First-principles data

bare (110) face of RuAl, surface Al atom (bonded to 6 Ru and 3 Al, and to C of the adsorbate; 0.1 Å below the adsorbate-free surface's top heavy atom) beside intact adsorbed phenol, coverage 1.00 × 10¹⁴ cm⁻²
functional: r2SCAN+rVV10
minimum Al–Ru bond length: 2.46 angstrom
longest Al–Ru bond length: 2.65 angstrom
smallest bonded Al–Al distance: 2.83 angstrom
longest Al–Al bond: 2.96 angstrom
surface–adsorbate Al–C bond length: 2.33 angstrom